Simulation summary

lithium tantalate (LiTaO₃) (space group Cmcm), Br_O center (next to 2 Li and 1 Ta), on 1 of 18 sublattice sites | DFT (PBEsol) | unit-cell edge length a: 6.460 angstrom | cell length b: 8.010 angstrom | lattice constant c: 5.637 angstrom | doped-site bond distance d_avg, averaged over the 3 nearest neighbours: 2.714 angstrom | atomic volume change ΔΩ/Ω0: 4.333 %
TiNiSb (space group F-43m), Co substituting for Ni, 1 in 8 | DFT (r2SCAN) | unit-cell edge length a: 5.904 angstrom | doped-site bond distance d_avg, averaged over the 8 nearest neighbours: 2.535 angstrom | atomic volume change ΔΩ/Ω0: -0.356 %
ordered GeS₀.₁₂₅Se₀.₃₇₅Te₀.₅ (space group Pm) | r²SCAN+rVV10 | unit-cell edge length a: 8.384 angstrom | cell length b: 4.051 angstrom | lattice constant c: 11.76 angstrom
U₂RuGa₈ (space group P4/mmm), In_Ga center (site 2 of 3), x_In = 12.5% | DFT (PBEsol) (remark: not the ground state) | unit-cell edge length a: 4.337 angstrom | lattice constant c: 10.80 angstrom | doped-site bond distance d_avg, averaged over the 12 nearest neighbours: 3.024 angstrom | atomic volume change ΔΩ/Ω0: 3.475 %